Calculated properties

Sn4GeO5 in No. 85 was studied in the study of doping limits (r²SCAN+rVV10, against HSE06's band edges), where its VBM-referenced Fermi energy at the hole-doping limit equals -0.20 eV and its EC − EF at the n-type doping limit equals -0.15 eV.

Within r2SCAN meta-GGA, Ni20Mo3B6 in No. 12 is found to have a shear modulus μ of 86 GPa and a Young's modulus of 232 GPa.